Calculations on an In atom (with a share of the trapped electrons; neighbours O at 2.07, 2.13 and 2.21 Å; nearest metal In at 2.84 Å; 1.78 Å from the defect) at an O vacancy holding one H (charge -1; as H on metal; the missing O was bonded to 2 In and 1 Zn; nearest metals In at 1.6 Å, In at 1.8 Å, Zn at 2.2 Å, Zn at 2.6 Å and In at 3.4 Å) in amorphous InGaZnO4 with a low mass density of 5.24 g cm⁻³ with HSE06 ΔSCF on r2SCAN geometries (remark: not checked against measurements; a learned potential made the glass; metals trap two of the electrons, and in HSE06 such forms are almost never as stable as charge +1; without the cell's charged background, about 0.2 eV higher per unit of positive charge) yield a core-level In 3d binding-energy shift (relative to its element's mean in the defect-free film) of -0.17 eV.